DFT results

r2SCAN meta-GGA predicts that Ti5NbRu4 [P4/mmm] has an elastic constant (C11) of 398 GPa, an elastic constant (C12) of 116 GPa, an elastic constant (C13) of 120 GPa, an elastic constant (C33) of 319 GPa, an elastic constant (C44) of 88.2 GPa and an elastic constant (C66) of 73.0 GPa.
r2SCAN+rVV10 predicts that K₂BaUSe₄ [P2/m, no. 10] has a site moments (U) of 2.02 μB.
r2SCAN meta-GGA gives the calcium plutonium zirconium nitride Ca<sub>2</sub>PuZrN<sub>4</sub> [P2/m, No. 10] a distance to the next valence band of its spin of 0.05 eV.
r2SCAN meta-GGA gives the barium palladium phosphide BaPd<sub>2</sub>P<sub>3</sub> [P2<sub>1</sub>/c, No. 14] an energy above hull of 0.0 meV/atom, a cohesive energy of 4.26 eV/atom and a density of 5.42 g/cm³.